First-principles data

| Crystal | Functional | Remark | Interfacial work of separation [J m-2] |
|---|---|---|---|
| ScPt(110)/GaP(110) interface | r²SCAN+rVV10 | this method failed a lab check: work of separation | 1.77 |